Computed values

Q: What does DFT-PBEsol give for the (100) surface plane of orthorhombic HgGeSe2 (No. 31) (7.8 Å thick layer)?
A: The mean nearest-neighbour (NN) spacing is 2.437 Å, the z_max − z_min of the slab's atomic positions is 7.102 Å and the minimum atomic pair distance r_min is 2.338 Å.

Q: What does DFT-PBEsol give for the (001) surface of GaAl4 (C2/m) (18.2 Å film)?
A: The mean nearest-neighbour (NN) spacing is 2.790 Å, the z_max − z_min of the slab's atomic positions is 16.78 Å and the minimum atomic pair distance r_min is 2.742 Å.

Q: What does DFT-PBE give for the (101) surface plane of tetragonal dimanganese boride (No. 140) (8.0 Å thick layer) (remark: doubtful)?
A: The mean nearest-neighbour (NN) spacing is 2.085 Å, the z_max − z_min of the slab's atomic positions is 6.678 Å and the minimum atomic pair distance r_min is 1.972 Å.

Task: estimate the DFT (LDA) result for the (010) surface plane of orthorhombic SnHfS3 (No. 62) (5.5 Å thick layer).
Answer: mean nearest-neighbour (NN) spacing 2.435 Å, z_max − z_min of the slab's atomic positions 5.903 Å and minimum atomic pair distance r_min 2.339 Å

Task: estimate the DFT-PBE result for the (100) surface plane of monoclinic NiCu2 (No. 12) (7.6 Å thick layer).
Answer: mean nearest-neighbour (NN) spacing 2.451 Å, z_max − z_min of the slab's atomic positions 6.244 Å and minimum atomic pair distance r_min 2.395 Å

Q: What does DFT-PBE give for the (11-20) surface plane of trigonal MgZnSe2 (No. 156) (6.2 Å thick layer)?
A: The mean nearest-neighbour (NN) spacing is 2.461 Å, the z_max − z_min of the slab's atomic positions is 4.512 Å and the minimum atomic pair distance r_min is 2.392 Å.

Task: estimate the DFT-PBEsol result for the (111) surface plane of cubic caesium hexachlorogermanate (No. 225) (17.7 Å thick layer).
Answer: mean nearest-neighbour (NN) spacing 2.593 Å, z_max − z_min of the slab's atomic positions 14.56 Å and minimum atomic pair distance r_min 2.303 Å

Task: estimate the DFT-PBE result for the (101) surface plane of tetragonal PdNi2 (No. 139) (5.2 Å thick layer).
Answer: mean nearest-neighbour (NN) spacing 2.461 Å, z_max − z_min of the slab's atomic positions 3.778 Å and minimum atomic pair distance r_min 2.384 Å

Q: What does DFT-PBE give for the (100) surface of W3Ge2Si4 (Fmm2) (4.6 Å film)?
A: The mean nearest-neighbour (NN) spacing is 2.560 Å, the z_max − z_min of the slab's atomic positions is 3.198 Å and the minimum atomic pair distance r_min is 2.480 Å.

Q: What does DFT-r2SCAN give for the (11-20) surface plane of ilmenite-type sodium metabismuthate (11.2 Å thick layer)?
A: The mean nearest-neighbour (NN) spacing is 2.117 Å, the z_max − z_min of the slab's atomic positions is 10.65 Å and the minimum atomic pair distance r_min is 1.957 Å.

Q: What does DFT-PBE give for the (11-20) surface plane of trigonal HgZnTe2 (No. 156) (6.8 Å thick layer)?
A: The mean nearest-neighbour (NN) spacing is 2.681 Å, the z_max − z_min of the slab's atomic positions is 5.048 Å and the minimum atomic pair distance r_min is 2.613 Å.

Task: estimate the PBE+D3(BJ) result for a freestanding sheet of monoclinic Cu2WS2Se2 (No. 3) (thickness 1 layer).
Answer: mean nearest-neighbour (NN) spacing 2.301 Å, geometric thickness (center to center of the outermost atoms) 2.913 Å, a-axis length 5.460 Å and lattice parameter b 5.461 Å

Q: What does DFT-PBEsol give for the (001) surface plane of galena (lead monosulfide) (8.9 Å thick layer)?
A: The mean nearest-neighbour (NN) spacing is 2.856 Å, the z_max − z_min of the slab's atomic positions is 5.741 Å and the minimum atomic pair distance r_min is 2.842 Å.

Q: What does DFT-PBEsol give for the (101) surface of Ba3Sc2O6 (I4/mmm) (8.1 Å film)?
A: The mean nearest-neighbour (NN) spacing is 2.174 Å, the z_max − z_min of the slab's atomic positions is 7.556 Å and the minimum atomic pair distance r_min is 1.931 Å.

Q: What does DFT-PBEsol give for the (010) surface plane of orthorhombic SrCaSn (No. 62) (5.1 Å thick layer)?
A: The mean nearest-neighbour (NN) spacing is 3.211 Å, the z_max − z_min of the slab's atomic positions is 3.256 Å and the minimum atomic pair distance r_min is 3.157 Å.

Task: estimate the DFT-PBE result for the (11-20) surface plane of rhombohedral bismuth antimonide (No. 160) (9.0 Å thick layer).
Answer: mean nearest-neighbour (NN) spacing 3.012 Å, z_max − z_min of the slab's atomic positions 7.134 Å and minimum atomic pair distance r_min 3.004 Å

Q: What does DFT-PBEsol give for the (11-20) surface plane of rhombohedral CoNiGe2Si2 (No. 166) (5.8 Å thick layer)?
A: The mean nearest-neighbour (NN) spacing is 2.317 Å, the z_max − z_min of the slab's atomic positions is 4.164 Å and the minimum atomic pair distance r_min is 2.263 Å.

Task: estimate the DFT-PBEsol result for the (11-20) surface plane of 6R-calcium disilicide (3.8 Å thick layer).
Answer: mean nearest-neighbour (NN) spacing 2.500 Å, z_max − z_min of the slab's atomic positions 2.114 Å and minimum atomic pair distance r_min 2.275 Å

Q: What does DFT-PBEsol give for a freestanding sheet of Zr2Sn2Se5S3?
A: The mean nearest-neighbour (NN) spacing is 2.596 Å, the geometric thickness (center to center of the outermost atoms) is 3.292 Å, the a-axis length is 7.395 Å, the lattice parameter b is 7.522 Å, the average distance d_avg from S to the 3 nearest atoms is 2.579 Å and the average distance d_avg from Se to the 3 nearest atoms is 2.702 Å.

Task: estimate the DFT-PBEsol result for the (100) surface plane of MoSi2-type Hf2Cu (4.7 Å thick layer).
Answer: mean nearest-neighbour (NN) spacing 2.736 Å, z_max − z_min of the slab's atomic positions 2.934 Å and minimum atomic pair distance r_min 2.726 Å

Q: What does DFT-r2SCAN give for the (11-20) surface of InAlPSb (R3m) (8.5 Å film)?
A: The mean nearest-neighbour (NN) spacing is 2.467 Å, the z_max − z_min of the slab's atomic positions is 7.222 Å and the minimum atomic pair distance r_min is 2.308 Å.

Task: estimate the DFT-PBEsol result for the (110) surface plane of half-Heusler HfPtGe (8.6 Å thick layer).
Answer: mean nearest-neighbour (NN) spacing 2.582 Å, z_max − z_min of the slab's atomic positions 6.649 Å and minimum atomic pair distance r_min 2.537 Å

Task: estimate the DFT-PBEsol result for a slab model of the (001) surface of lanthanum carbide (thickness ≈ 13 Å, Si substituted for the outermost C).
Answer: mean nearest-neighbour (NN) spacing 1.877 Å, geometric thickness (center to center of the outermost atoms) 12.44 Å and distance from a substituted site to the nearest host atom in the film 1.784 Å

Q: What does PBE+D3(BJ) give for a freestanding sheet of monoclinic Hf2TiS6 (No. 12) (2-layer)?
A: The mean nearest-neighbour (NN) spacing is 2.473 Å, the geometric thickness (center to center of the outermost atoms) is 8.706 Å and the average spacing between adjacent layers is 5.721 Å.

Q: What does DFT-r2SCAN give for the (11-20) surface of PtNiAl3 (P3m1) (8.2 Å film)?
A: The mean nearest-neighbour (NN) spacing is 2.449 Å, the z_max − z_min of the slab's atomic positions is 6.224 Å and the minimum atomic pair distance r_min is 2.386 Å.

Q: What does DFT-PBE give for the (110) surface of Mo2CoNi (Pmmm) (6.5 Å film)?
A: The mean nearest-neighbour (NN) spacing is 2.565 Å, the z_max − z_min of the slab's atomic positions is 4.263 Å and the minimum atomic pair distance r_min is 2.537 Å.

Q: What does DFT-r2SCAN give for the (11-20) surface plane of CuPt-ordered In2AsSb (6.7 Å thick layer)?
A: The mean nearest-neighbour (NN) spacing is 2.687 Å, the z_max − z_min of the slab's atomic positions is 5.212 Å and the minimum atomic pair distance r_min is 2.615 Å.

Q: What does DFT-PBEsol give for the (11-20) surface plane of hexagonal zirconium(III) nitride (No. 194) (11.1 Å thick layer)?
A: The mean nearest-neighbour (NN) spacing is 2.200 Å, the z_max − z_min of the slab's atomic positions is 9.355 Å and the minimum atomic pair distance r_min is 2.080 Å.

Q: What does DFT-PBE give for the (101) surface plane of tetragonal ZnZr2 (No. 139) (6.3 Å thick layer)?
A: The mean nearest-neighbour (NN) spacing is 2.958 Å, the z_max − z_min of the slab's atomic positions is 4.782 Å and the minimum atomic pair distance r_min is 2.936 Å.

Q: What does DFT-PBE give for the (100) surface plane of tetragonal DyFe2Ge2 (No. 139) (4.0 Å thick layer)?
A: The mean nearest-neighbour (NN) spacing is 2.488 Å, the z_max − z_min of the slab's atomic positions is 2.818 Å and the minimum atomic pair distance r_min is 2.406 Å.

Q: What does DFT-PBEsol give for the (100) surface plane of tetragonal Cd3SeTe2 (No. 119) (4.5 Å thick layer)?
A: The mean nearest-neighbour (NN) spacing is 2.654 Å, the z_max − z_min of the slab's atomic positions is 2.890 Å and the minimum atomic pair distance r_min is 2.554 Å.

Q: What does DFT-PBE give for the (100) surface plane of tetragonal RbNiFeAs2 (No. 119) (5.7 Å thick layer) (remark: doubtful)?
A: The mean nearest-neighbour (NN) spacing is 2.535 Å, the z_max − z_min of the slab's atomic positions is 4.588 Å and the minimum atomic pair distance r_min is 2.238 Å.